First-principles data

[ωB97X-D3(BJ)] gaseous H2CS, name: thioformaldehyde: charge on the C atom from Hirshfeld population analysis (HPA) = -0.05 e, charge on the S atom from Hirshfeld population analysis (HPA) = -0.08 e, net charge on each H atom from Hirshfeld population analysis = 0.07 e
[r²SCAN + Boltzmann transport with a constant mean free path] intermetallic Lu2CoGa8 (space group P4/mmm, tetragonal), at the r2SCAN equilibrium geometry (remark: not checked against measurements): Δρ_⊥/ρ_0 (orbital, averaged over three axes, Bλ = 100 T·nm) = 2.6 %, Δρ_⊥/ρ_0 (orbital, averaged over three axes, Bλ = 1000 T·nm) = 54 %, longitudinal Lorentz-force magnetoresistance Δρ/ρ_0 (three-axis mean, B × mean free path = 100 T nm) = 1.2 %, longitudinal Lorentz-force magnetoresistance Δρ/ρ_0 (three-axis mean, B × mean free path = 1000 T nm) = 14 %
[LAK on r²SCAN geometries] amorphous phase of In-Ga-Zn-O with 2:2:1 cation stoichiometry, O atom (bonded to 2 Ga and 1 Zn; 2.65 Å from the defect) at interstitial H (charge -1; as H on metal; nearest metals Zn at 1.7 Å, Ga at 1.7 Å, Ga at 3.1 Å, Ga at 3.4 Å and Zn at 3.5 Å) (remark: such values missed their lab check; a learned potential made the glass; usually not the lowest form at this charge): NQCC C_Q for ¹⁷O = 4.81 MHz
[r2SCAN] monoclinic hafnium oxide (space group P21/c, monoclinic), H–Si complex (H_i–Si_Hf), charge -1, C1 symmetry, local vibrational mode: the 6th highest of 6, mainly a stretch of O-Si (remark: may lie within the host's longitudinal optical band): normalized kinetic energy distribution (KED) weight in the mode for a neighboring O atom 1.66 Å away from the defect's Si = 0.54, mode kinetic energy fraction on the defect Si = 0.28, mode kinetic energy fraction on the defect H = 0.04, normalized kinetic energy distribution (KED) weight in the mode for a neighboring O atom 1.64 Å away from the defect's Si = 0.02
[rev-vdW-DF2] I-transfer step from adsorbed CH3I to the Ir(111) surface, CH3I* → CH3* + I* (remark: not checked against measurements): reaction energy at infinite separation of the adsorbed species = -1.36 eV
[r²SCAN with semicore states] InGaZnO4 (amorphous, low density, 4.75 g/cm³), O atom (bonded to 1 In and 2 Ga at 1.82 to 2.23 Å), pristine, quenched model 8 (remark: such values missed their lab check; a learned potential made the glass): NQCC C_Q for ¹⁷O = 5.13 MHz
[r2SCAN] W (space group Im-3m), interstitial I, under 1 bar of I2, if no compound forms (remark: not checked against measurements; the small cell strains the interstitial, raising its energy): log₁₀ solubility of I (I/host atomic ratio) at 100 °C = -203.8, log₁₀ solubility of I (I/host atomic ratio) at 400 °C = -115.0, log₁₀ solubility of I (I/host atomic ratio) at 800 °C = -73.7
[ωB97M-V without VV10//ωB97X-D3(BJ)] gaseous Pd(OAc), name: (acetato)palladium (remark: not checked against measurements): static isotropic electronic polarizability α_iso = 8.45 Å³